DFT results

We ran PBE on Li8WO6 [R-3] (remark: doubtful) and found that its density of states within about 0.4 eV of the Fermi level is 0.451 states/eV per atom.

We ran PBEsol on WTiC [Pna21] (on the lattice of WMoC) and found that its density of states within about 0.4 eV of the Fermi level is 0.439 states/eV per atom.

When InNaO [P4/mmm] is calculated with PBEsol, the density of states within about 0.4 eV of the Fermi level is 0.231 states/eV per atom and the highest zone-centre vibration of the computed cell is 322.9 cm⁻¹.

We ran rev-vdW-DF2 on Sn6S [P-31c] (-1% equibiaxial strain in (0001)) and found that its density of states within about 0.4 eV of the Fermi level is 0.515 states/eV per atom and its mean in-plane stress, positive in tension is -0.920 GPa.

We ran PBE on TiCrAlC [P3m1] (P3m1 order with 33% unlike pairs) and found that its density of states within about 0.4 eV of the Fermi level is 0.620 states/eV per atom.

When La2Ag3Au3Al4 [Amm2] (constrained to the La2Ag3Cu3Al4 lattice) is calculated with vdW-DF-C09, the density of states within about 0.4 eV of the Fermi level is 0.412 states/eV per atom.

When diyttrium tricarbide [I-43d] (+2.25% (001) biaxial strain, out-of-plane dimension fixed) is calculated with LDA, the density of states within about 0.4 eV of the Fermi level is 0.359 states/eV per atom.

When W2MoReSe8 [Pm] is calculated with r2SCAN+rVV10, the density of states within about 0.4 eV of the Fermi level is 0.271 states/eV per atom.

When Ti5NbN6 [P-3m1] (uniaxial [1-100] strain of +2.25%, laterally clamped) is calculated with PBEsol, the density of states within about 0.4 eV of the Fermi level is 0.440 states/eV per atom, the energy relative to the unstrained cell is 7.505 meV/atom and the uniaxial stress, positive in tension is 11.15 GPa.

When TiTaWVC2 [Pm] (under uniaxial strain of +2.25% in the [100] direction) is calculated with PBEsol, the density of states within about 0.4 eV of the Fermi level is 0.504 states/eV per atom.

When Mn3PdN antiperovskite (FM state) is calculated with PBE, the density of states within about 0.4 eV of the Fermi level is 0.818 states/eV per atom, the spin polarisation near the Fermi level is 12.94 % and the largest spin moment on one atom is 2.949 μB.

When MoTiSe3Te [P21/m] is calculated with r2SCAN+rVV10, the density of states within about 0.4 eV of the Fermi level is 0.287 states/eV per atom.

When SbB7P8 [Pmm2] is calculated with r2SCAN+D3(BJ), the density of states within about 0.4 eV of the Fermi level is 0.225 states/eV per atom.

When Pb3ZrNb2O9 [P4/mmm] (+1% biaxial strain in the (001) plane) is calculated with r2SCAN, the density of states within about 0.4 eV of the Fermi level is 0.299 states/eV per atom, the energy relative to the unstrained cell is 2.888 meV/atom and the mean in-plane stress, positive in tension is 3.596 GPa.

We ran rSCAN on antiperovskite Cr3PtN (NSP calculation) and found that its density of states within about 0.4 eV of the Fermi level is 1.262 states/eV per atom.

We ran r2SCAN+rVV10 on manganese diboride [P6/mmm] and found that its density of states within about 0.4 eV of the Fermi level is 0.140 states/eV per atom and its largest spin moment on one atom is 3.019 μB. Measurements on MnB2 (P6/mmm) find an ordered moment of 2.6 μB (for Mn, 77 K).